DFT results

[HSE12] indium(I) tetraiodoindate(III) (InI2), (001) surface slab, about 11 Å thick, with Br for the outermost I: electron affinity χ = 3.71 eV
[DFT (r2SCAN)] TaMoSe4, sheet: electron affinity χ = 5.25 eV
[HSE12s] monoclinic Bi2In2Sb2Te9 (C2/m, No. 12), 2D sheet, 2 layers: electron affinity χ = 4.81 eV
[DFT (PBEsol)] (010) monoclinic MgBeCd2Te4 surface (Cm, No. 8), 11.0 Å film: electron affinity χ = 3.57 eV
[rVV10] orthorhombic BiSF (Pnma, No. 62), 2D sheet, 1 layer: electron affinity χ = 4.09 eV
[HSE06+D3] trigonal Mg2SeI2 (P-3m1, No. 164), 2D sheet, 2 layers: electron affinity χ = 3.29 eV
[DFT (r2SCAN)] LiAlP2S6, 2D sheet: electron affinity χ = 3.46 eV
[DFT (PBEsol)] Ag2SnTiS4 (Pmn21), (010) surface, 13.1 Å film: electron affinity χ = 4.51 eV
[r2SCAN+SOC] ZrWMoS6, sheet: electron affinity χ = 5.93 eV
[HISS+SOC] (001) monoclinic FrCdI3 surface (C2/m, No. 12), 12.2 Å film: electron affinity χ = 2.45 eV
[DFT (PBEsol)] Ba2Ta2O7 (C2/m), (110) surface, 6.2 Å film: electron affinity χ = 2.16 eV
[DFT (PBEsol)] CaPb2Br6, S_Br (next to 3 Pb) in a sheet, 1 in 18: electron affinity χ = 6.38 eV
[DFT-LDA] (100) monoclinic SnSe3 surface (P21/m, No. 11), 11.2 Å film: electron affinity χ = 4.73 eV
[HSE12s] (11-20) rhombohedral In3Al2PSb4 surface (R3m, No. 160), 8.8 Å film: electron affinity χ = 3.81 eV
[DFT (r2SCAN)] Ruddlesden-Popper Ba2SnO4 (I4/mmm), (100) surface, 8.3 Å film: electron affinity χ = 1.65 eV
[DFT (r2SCAN)] (110) cubic ZrNH surface (F-43m, No. 216), 8.8 Å film: electron affinity χ = 2.83 eV
[DFT (PBEsol)] tetragonal magnesium dicarbide (MgC2) (P42/mnm, No. 136), (110)-oriented surface, 11.1 Å film: electron affinity χ = 4.02 eV
[DFT (PBEsol)] HfSnPtS6, sheet: electron affinity χ = 4.97 eV
[r2SCAN+D3(BJ)] (100) orthorhombic CdHg4S2Se3 surface (Imm2, No. 44), 8.5 Å film: electron affinity χ = 4.73 eV
[DFT (r2SCAN)] (010) orthorhombic K2AgVS4 surface (Fddd, No. 70), 16.1 Å film: electron affinity χ = 4.11 eV
[optPBE-vdW] orthorhombic thallium manganese trichloride (TlMnCl3) (Pnma, No. 62), (010)-oriented surface, 7.5 Å film: electron affinity χ = 3.92 eV
[HISS] (001) tetragonal YScN2 surface (I41/amd, No. 141), 13.9 Å film: electron affinity χ = 2.43 eV
[hybrid DFT (HSE06)] (10-10) trigonal Rb2NaIrBr6 surface (P-3m1, No. 164), 6.4 Å film: electron affinity χ = 2.48 eV
[DFT-LDA] monoclinic Sn2GeS2Se4 (C2/m, No. 12), 2D sheet, 2 layers: electron affinity χ = 5.76 eV